{"formula": "10H-SZn", "sg": "P6_3mc", "case": "(11-20) surface plane", "xc": "RPBE", "ΔE_H (RPBE) [eV]": 1.87}
{"formula": "Ba2In2Sb3", "sg": "C2/m", "case": "(10-1) surface plane", "xc": "RPBE", "remark": "relaxed again to a volume 8% larger than its try's", "ΔE_H (RPBE) [eV]": 0.18, "OH adsorption energy (RPBE) [eV]": -0.38, "energy of adsorption of H minus that of OH using the Hammer–Hansen–Nørskov revised PBE (RPBE) functional [eV]": 0.56}
{"formula": "PrRh2P2", "sg": "P4/nmm", "case": "(001) surface, slab: large", "xc": "RPBE", "ΔE_H (RPBE) [eV]": -0.33, "ΔE_N (RPBE) [eV]": 0.18, "RPBE adsorption energy difference E_ads(H) − E_ads(N) [eV]": -0.511}
{"formula": "Fe3Ni6Zn", "sg": "P2_1/m", "case": "(113) surface plane", "xc": "RPBE", "ΔE_H (RPBE) [eV]": -0.515, "CO adsorption energy (RPBE) [eV]": -1.60, "energy of adsorption of H minus that of CO using the Hammer–Hansen–Nørskov revised PBE (RPBE) functional [eV]": 1.09}
{"formula": "G-phase Nb6Ni16Si7", "xc": "RPBE", "ΔE_H (RPBE) [eV]": -0.90}
{"formula": "Pd3SbSn2", "sg": "Cmcm", "case": "(010) surface plane", "xc": "RPBE", "ΔE_H (RPBE) [eV]": 0.07}
{"formula": "InSe8Sn6", "sg": "R-3", "case": "(0001) surface plane", "xc": "RPBE", "ΔE_H (RPBE) [eV]": -0.15, "OH adsorption energy (RPBE) [eV]": 0.07, "energy of adsorption of H minus that of OH using the Hammer–Hansen–Nørskov revised PBE (RPBE) functional [eV]": -0.23}
{"formula": "Ti5Ga3Al", "sg": "P63/mcm", "case": "(10-10) surface, slab: large", "xc": "RPBE", "ΔE_H (RPBE) [eV]": -1.115}
{"formula": "Sc5SiTe4", "sg": "I4/m", "case": "(001) surface plane", "xc": "RPBE", "ΔE_H (RPBE) [eV]": 0.15}
{"formula": "C2Ta2Zr", "sg": "R-3m", "case": "(01-15) surface plane, slab: large", "xc": "RPBE", "ΔE_H (RPBE) [eV]": -1.23, "ΔE_N (RPBE) [eV]": -2.29, "RPBE adsorption energy difference E_ads(H) − E_ads(N) [eV]": 1.064}
{"formula": "TiNb2C3", "sg": "P-3m1", "case": "(10-12) surface, slab: large", "xc": "RPBE", "ΔE_H (RPBE) [eV]": 0.14}
{"formula": "ZrZn2Ge2", "sg": "Cmcm", "case": "(010) surface, slab: large", "xc": "RPBE", "ΔE_H (RPBE) [eV]": 0.09}
{"formula": "Bi8PdSr4", "sg": "Pmm2", "case": "(113) surface plane", "xc": "RPBE", "ΔE_H (RPBE) [eV]": 0.25}
{"formula": "BPt", "sg": "R-3m", "case": "(01-12) surface plane", "xc": "RPBE", "ΔE_H (RPBE) [eV]": -0.45}
{"formula": "GaPt", "sg": "P4/mmm", "case": "(111) surface plane", "xc": "RPBE", "remark": "relaxed again into space group Pm-3m", "ΔE_H (RPBE) [eV]": 0.00, "ΔE_S (RPBE) [eV]": -0.194, "RPBE adsorption energy difference E_ads(H) − E_ads(S) [eV]": 0.19}
{"formula": "NTi2Zn", "sg": "Cmcm", "case": "(010) surface plane", "xc": "RPBE", "ΔE_H (RPBE) [eV]": -0.481}
{"formula": "rock-salt CTa", "case": "(100) surface plane", "xc": "RPBE", "ΔE_H (RPBE) [eV]": 0.13, "OH adsorption energy (RPBE) [eV]": -0.692, "energy of adsorption of H minus that of OH using the Hammer–Hansen–Nørskov revised PBE (RPBE) functional [eV]": 0.83}
{"formula": "Pd5InAs", "sg": "P4/mmm", "case": "(112) surface", "xc": "RPBE", "ΔE_H (RPBE) [eV]": -0.48}
{"formula": "BeS4Zn3", "sg": "R3m", "case": "(11-20) surface plane", "xc": "RPBE", "ΔE_H (RPBE) [eV]": 1.85}
{"formula": "Ir2W", "sg": "Pnma", "case": "(010) surface plane, slab: large", "xc": "RPBE", "ΔE_H (RPBE) [eV]": -0.55, "OH adsorption energy (RPBE) [eV]": -0.669, "energy of adsorption of H minus that of OH using the Hammer–Hansen–Nørskov revised PBE (RPBE) functional [eV]": 0.12}
{"formula": "Cu6Pd12Sb", "sg": "R-3", "xc": "RPBE", "ΔE_H (RPBE) [eV]": -0.46, "OH adsorption energy (RPBE) [eV]": 0.60, "energy of adsorption of H minus that of OH using the Hammer–Hansen–Nørskov revised PBE (RPBE) functional [eV]": -1.06}
{"formula": "AsSc4Te3", "sg": "P6_3/mmc", "case": "(10-10) surface plane", "xc": "RPBE", "ΔE_H (RPBE) [eV]": -0.59, "ΔE_N (RPBE) [eV]": -1.22, "RPBE adsorption energy difference E_ads(H) − E_ads(N) [eV]": 0.64}
{"formula": "Hf3OZr", "sg": "Cm", "xc": "RPBE", "ΔE_H (RPBE) [eV]": -1.13}
{"formula": "CSi2ThW2", "sg": "P4/mmm", "case": "(001) surface plane", "xc": "RPBE", "ΔE_H (RPBE) [eV]": -0.24}